DFT results

compound; symmetry; system; functional; remark; result
WSi₂ (tungsten silicide); I4/mmm; freestanding 2.95 nm thick membrane with (110) surface orientation, made, 13-layer slab at 300 K, current in the [11̄1̄] direction, from site projections within atomic spheres; r²SCAN; -; layer-resolved ballistic conductance fraction (layer 7 from the top, mixed W–Si plane) 3.0 %
amorphous InGaZnO4 (cooled at 3 K/ps); -; "Ga atom (bonded to 4 O; to 5 O without the defect; 3.20 Å from the defect) at an O vacancy holding one H (charge -1; as H on metal; the missing O was bonded to 1 In, 1 Ga and 2 Zn; nearest metals Zn at 1.3 Å, Ga at 1.9 Å, Zn at 1.9 Å, In at 2.6 Å and Ga at 3.2 Å)"; LAK on r2SCAN geometries; "such values missed their lab check; a learned potential made the glass; it may ionize in a larger cell; metals trap two of the electrons, and in HSE06 such forms are almost never as stable as charge +1"; gallium-71 quadrupolar coupling C_Q -17.5 MHz
the gas-phase addition CrO2Cl2 + CH3OH → Cr(OHCH2O)(OH)Cl2; -; -; ωB97X-D3(BJ); -; "Hirshfeld atomic charge q(Cr) in the product 0.61 e; Hirshfeld atomic charge q(C) in the product 0.09 e"
NiSi2; Fm-3m; Pd migration by the interstitial mechanism; r²SCAN; not checked against measurements; "E_m (3D) 1.59 eV; transition-state solution energy of Pd, highest saddle, vs. elemental bulk Pd 3.36 eV"
oxygen vacancy with incorporated fluorine near the interface between amorphous HfO₂ and the amorphous Al₂O₃ beneath it; -; within non-crystalline Al₂O₃, 1.9 Å from interface no. 1; HSE06; "one site in one model; a lower structure may be missing; not checked against measurements"; "binding energy E_b referenced to an isolated F atom, positive for a bound state, for the Fermi level at the valence band maximum of amorphous HfO₂ 2.83 eV; detachment energy of fluorine as a free atom when the Fermi level lies at midgap of amorphous HfO₂ 5.60 eV"
Si DB backed by three Si atoms near the Si(001)/HfSiO₄ interface; -; 0.5 Å into the Si from interface 2, the lower (001) face of Si against HfSiO4, total charge 0, reaction: Si-Cl + H2O → Si-OH + HCl; r2SCAN+rVV10; "one path at one site in one model; more than one step, with one saddle converged; not checked against measurements"; transition state (TS) energy with the non-interacting neutral passivated defect and H₂O gas molecule as the reference 0.55 eV
CoSi (cobalt silicide); P2₁3; sulfur interstitial, a further low-energy defect structure, host Co shifted out of lattice positions, 3 Co and 2 Si around the S atom, which lies 0.85 Å from the closest ideal Co site; r²SCAN; -; "shortest S-Co interatomic distance 1.99 angstrom; shortest S-Si interatomic distance 2.05 angstrom"
Ge; -; cobalt interstitial, at the measured lattice, charge +1, spin 1, about Td symmetry, nucleus: Ge with 4 Ge at 2.45 to 2.49 Å and 1 Co at 2.53 Å, 2.53 Å from the atom with the most spin, mean of 4 alike; PBEsol on HSE06 geometries; the isotropic part lacks core polarization; "isotropic component of the germanium-73 hyperfine tensor -1.17 MHz; anisotropic ⁷³Ge hyperfine coupling constant b (A∥ = a + 2b) 0.70 MHz"